Computed values

MACE-MPA-0 (machine-learned potential) gives lanthanum lutetium oxide (LaLuO3) (C2/m) (remark: doubtful: the cell and its end members may not have kept one structure) an excess enthalpy over a mechanical mixture of P-3m1 Lu2O3 and P-3m1 La2O3 of 54.38 meV per atom.